## bare W(110) slab, reaction Hf(NMe2)4 → Hf(NMe2)3* + NMe2* (Hf(NMe2)4 = tetrakis(dimethylamido)hafnium) at a full inhibitor layer of methanethiol (bound by MeSH → CH3S* + ½ H2; 8.1 per nm²), less one molecule per cell,, cell footprint 1.48 nm², gas pressure set to 10 Pa
transition-state theory on optB88-vdW//r2SCAN+rVV10 results
remark: not checked against measurements; a higher saddle may lie on the way; an unconfirmed saddle; the inhibitors move aside, over an unknown barrier; the reference layer relaxed to a lower form; with estimated vibrations
log10 of the forward rate constant from the adsorbed state (s⁻¹) at 250 °C: -27.4

## bare Mo(110) slab, reaction SiH3(NiPr2) → SiH3* + NiPr2* (SiH3(NiPr2) = (diisopropylamino)silane), cell footprint 1.12 nm², gas pressure set to 10 Pa
transition-state theory on rev-vdW-DF2//r2SCAN+rVV10 results
remark: this method missed its lab check on sticking probabilities; with estimated vibrations
log10 of the forward rate constant from the adsorbed state (s⁻¹) at 250 °C: 7.4

## amorphous HfO₂ with 6.7 OH per 100 Å² of surface, reaction [C2F3O2]* + HfCl4 → Cl* + [C2F3O2]HfCl3* at a full inhibitor layer of CF3COOH (bound by CF3COOH + OH* → C2O2F3* + H2O; 4.2 per nm²), less one molecule per cell,, cell footprint 1.19 nm², gas pressure set to 10 Pa
transition-state theory on optB88-vdW//r2SCAN+rVV10 results
remark: not checked against measurements; an unconfirmed saddle; one patch of a glass that a learned potential made; with estimated vibrations
log10 of the forward rate constant from the adsorbed state (s⁻¹) at 250 °C: 5.8

## hydroxylated m-ZrO₂(1̄11), bridging OH coverage 4.5 nm⁻², reaction Hacac → acac* + H* (by O-H scission; Hacac = acetylacetone (enol)), cell footprint 1.33 nm², gas pressure set to 10 Pa
transition-state theory on optB88-vdW//r2SCAN+rVV10 results
remark: r2SCAN+rVV10 missed its lab check on sticking probabilities; a lower path may exist
log10 of the forward rate constant from the adsorbed state (s⁻¹) at 250 °C: 11.9

## SiOCH, modeled as methylated amorphous SiO₂ with 2.8 Si-CH₃ and 1.4 OH per nm², reaction Ru(cymene)(chd) → Ru(cymene)* + chd (Ru(cymene)(chd) = (1,3-cyclohexadiene)(p-cymene)ruthenium), cell footprint 1.45 nm², gas pressure set to 10 Pa
transition-state theory on optB88-vdW//r2SCAN+rVV10 results
remark: r2SCAN+rVV10 missed its lab check on sticking probabilities; a higher saddle may lie on the way; a lower path may exist; an upper limit; one patch of a glass that a learned potential made; the slab may have a lower form; with estimated vibrations
log10 of the forward rate constant from the adsorbed state (s⁻¹) at 250 °C: -21.1

## β-Si3N4(0001) with 6.0 OH and 6.0 NH per nm², reaction Ru(acac)2(CO)2 → Ru(acac)2(CO)* + CO (Ru(acac)2(CO)2 = bis(acetylacetonato)dicarbonylruthenium), 1.50 nm² cell, gas at 10 Pa
transition-state theory on rev-vdW-DF2//r2SCAN+rVV10 results
remark: this method missed its lab check on sticking probabilities; a lower path may exist; the saddle may be that of another motion; the slab has a lower form; with estimated vibrations
log10 of the forward rate constant from the adsorbed state (s⁻¹) at 250 °C: -6.6

## amorphous Si2N2O with 1.7 NH2, 3.4 OH and 3.4 NH per nm², reaction Ru(tmm)(CO)3 → RuC7H6O3* (in which the surface's Si-N bond parts; Ru(tmm)(CO)3 = tricarbonyl(trimethylenemethane)ruthenium), 1.18 nm² cell, gas at 10 Pa
transition-state theory on optB88-vdW//r2SCAN+rVV10 results
remark: r2SCAN+rVV10 missed its lab check on sticking probabilities; its edge-sharing tetrahedra may be unusually reactive; one patch of a glass that a learned potential made; the slab has a lower form; with estimated vibrations
log10 of the forward rate constant from the adsorbed state (s⁻¹) at 250 °C: -7.8

## amorphous Al₂O₃ with 7.2 OH per 100 Å² of surface, reaction benzotriazole → C6H4N3* + H* (by N-H scission), cell footprint 1.11 nm², gas pressure set to 10 Pa
transition-state theory on optB88-vdW//r2SCAN+rVV10 results
remark: r2SCAN+rVV10 missed its lab check on sticking probabilities; a higher saddle may lie on the way; includes a surface proton's move; one patch of a glass that a learned potential made; other bonds change too; the slab has a lower form; with estimated vibrations
log10 of the forward rate constant from the adsorbed state (s⁻¹) at 250 °C: 7.2

## amorphous MoO₃ with 4.1 × 10¹⁴ OH/cm² (model of Mo native oxide), reaction O-H* + Ru(EtCp)(NC4H4) → O-Ru(NC4H4)* + EtCpH (Ru(EtCp)(NC4H4) = (ethylcyclopentadienyl)(pyrrolyl)ruthenium), cell footprint 1.46 nm², gas pressure set to 10 Pa
transition-state theory on HSE06-D3(BJ)//r2SCAN+rVV10 results
remark: r2SCAN+rVV10 missed its lab check on sticking probabilities; one patch of a glass that a learned potential made; with estimated vibrations
log10 of the forward rate constant from the adsorbed state (s⁻¹) at 250 °C: -1.8

## amorphous WO3 with 4.1 OH per nm² (a model of tungsten's native oxide), reaction Ru(dmbd)(CO)3 → C9H9O3Ru* + H* (by C-H scission; Ru(dmbd)(CO)3 = tricarbonyl(2,3-dimethylbutadiene)ruthenium), 1.46 nm² cell, gas at 10 Pa
transition-state theory on rev-vdW-DF2//r2SCAN+rVV10 results
remark: this method missed its lab check on sticking probabilities; one patch of a glass that a learned potential made; with estimated vibrations
log10 of the forward rate constant from the adsorbed state (s⁻¹) at 250 °C: -5.4

## Cu2O(100) with 5.6 bridging OH per nm² (a model of copper's native oxide), reaction Mo(NMe2)4 → Mo(NMe2)3* + NMe2* (with further changes of bonds; Mo(NMe2)4 = tetrakis(dimethylamido)molybdenum), 1.43 nm² cell, gas at 10 Pa
transition-state theory on rev-vdW-DF2//r2SCAN+rVV10 results
remark: this method missed its lab check on sticking probabilities; a lower path may exist; its electronic state is in doubt; with estimated vibrations
log10 of the forward rate constant from the adsorbed state (s⁻¹) at 250 °C: 2.7

## bare WC(0001), ending in W, reaction SiMe3(NMe2) → SiC4H12N* + CH3* (SiMe3(NMe2) = (dimethylamino)trimethylsilane), cell footprint 0.88 nm², gas pressure set to 10 Pa
transition-state theory on optB88-vdW//r2SCAN+rVV10 results
remark: r2SCAN+rVV10 missed its lab check on sticking probabilities; a lower, reacted state exists; with estimated vibrations
log10 of the forward rate constant from the adsorbed state (s⁻¹) at 250 °C: 4.1

## amorphous TiO₂ with 4.1 OH per 100 Å² of surface, reaction MoCl5 → MoCl4* + Cl* at a full inhibitor layer of ethanol (bound by EtOH + OH* → C2H5O* + H2O; 4.1 per nm²), less one molecule per cell,, cell footprint 1.46 nm², gas pressure set to 10 Pa
transition-state theory on optB88-vdW//r2SCAN+rVV10 results
remark: not checked against measurements; from a constrained structure, not a true saddle; one patch of a glass that a learned potential made; the constraint may raise the top; with estimated vibrations
log10 of the forward rate constant from the adsorbed state (s⁻¹) at 400 °C: 11.4

## Si(100)-(2×1), with one Cl on each dimer atom, reaction PH2(tBu) → PH(tBu)* + H* (opening one of the surface's Si-Si bonds; PH2(tBu) = (tert-butyl)phosphine), 1.18 nm² cell, gas at 10 Pa
transition-state theory on HSE06-D3(BJ)//r2SCAN+rVV10 results
remark: r2SCAN+rVV10 missed its lab check on sticking probabilities; with estimated vibrations
log10 of the forward rate constant from the adsorbed state (s⁻¹) at 250 °C: -2.2

## bare Cu(111) slab, reaction HfCp(NMe2)3 → Hf(C5H5)(NMe2)2* + NMe2* (HfCp(NMe2)3 = (cyclopentadienyl)tris(dimethylamido)hafnium) at a full inhibitor layer of HCOOH (bound by HCOOH → CHO2* + ½ H2; 6.7 per nm²), cell footprint 1.48 nm², gas pressure set to 10 Pa
transition-state theory on optB88-vdW//r2SCAN+rVV10 results
remark: not checked against measurements; a lower path may exist; a surface atom is drawn up, over an unknown barrier; from a constrained structure, not a true saddle; the inhibitors move aside, over an unknown barrier; with estimated vibrations
log10 of the forward rate constant from the adsorbed state (s⁻¹) at 250 °C: -8.3

## amorphous Ta₂O₅ with 4.7 OH per 100 Å² of surface, reaction Hf(OiPr)4 → Hf(OiPr)3* + OiPr* (Hf(OiPr)4 = tetraisopropoxohafnium), cell footprint 1.27 nm², gas pressure set to 10 Pa
transition-state theory on rev-vdW-DF2//r2SCAN+rVV10 results
remark: this method missed its lab check on sticking probabilities; crowded by its periodic images; one patch of a glass that a learned potential made; the adsorbed molecule has a nearly broken bond; the saddle may be that of another motion; the slab has a lower form; with estimated vibrations
log10 of the forward rate constant from the adsorbed state (s⁻¹) at 250 °C: 7.8

## native cobalt oxide, modelled as wurtzite CoO(0001) with 5.7 bridging OH/nm², reaction Ru(tmm)(CO)3 → Ru(tmm)(CO)2* + CO (Ru(tmm)(CO)3 = tricarbonyl(trimethylenemethane)ruthenium) at a full inhibitor layer of acetic acid (bound by AcOH + OH* → C2H3O2* + H2O; 5.7 per nm²), cell footprint 1.40 nm², gas pressure set to 10 Pa
transition-state theory on rev-vdW-DF2//r2SCAN+rVV10 results
remark: not checked against measurements; from a constrained structure, not a true saddle; this method nearly closes the oxide's gap; with estimated vibrations
log10 of the forward rate constant from the adsorbed state (s⁻¹) at 250 °C: -38.8

## AlN(0001) surface terminated by NH₂ on three quarters of the top Al and by NH₃ on the remaining quarter, reaction N-H* + Mo(MeCp)(CO)2(NO) → N-Mo(CO)2(NO)* + MeCpH (Mo(MeCp)(CO)2(NO) = dicarbonyl(methylcyclopentadienyl)(nitrosyl)molybdenum), cell footprint 1.00 nm², gas pressure set to 10 Pa
transition-state theory on ωB97M-V//r2SCAN+rVV10 results
remark: r2SCAN+rVV10 missed its lab check on sticking probabilities; a higher saddle may lie on the way; the polar slab has an unscreened field; with estimated vibrations
log10 of the forward rate constant from the adsorbed state (s⁻¹) at 250 °C: -18.6

## clean TiN(100), reaction [CH3O]* + RuCp2 → C5H5* + [CH3O]Ru(C5H5)* (RuCp2 = bis(cyclopentadienyl)ruthenium) at a full inhibitor layer of trimethoxy(propyl)silane (bound by Si(nPr)(OMe)3 → SiC5H13O2* + CH3O*; 1.7 per nm²), less one molecule per cell,, cell footprint 1.78 nm², gas pressure set to 10 Pa
transition-state theory on rev-vdW-DF2//r2SCAN+rVV10 results
remark: not checked against measurements; from a constrained structure, not a true saddle; the constraint may raise the top; with estimated vibrations
log10 of the forward rate constant from the adsorbed state (s⁻¹) at 250 °C: -22.0

## 2×1 reconstruction of the Si₀.₅Ge₀.₅ (100) surface terminated with one hydrogen per dimerized atom, reaction GeH4 → GeH3* + H* (opening one of the surface's Si-Ge bonds), cell footprint 1.22 nm², gas pressure set to 10 Pa
transition-state theory on optB88-vdW//r2SCAN+rVV10 results
remark: r2SCAN+rVV10 missed its lab check on sticking probabilities; one random arrangement of the alloy; with estimated vibrations
log10 of the forward rate constant from the adsorbed state (s⁻¹) at 250 °C: -5.4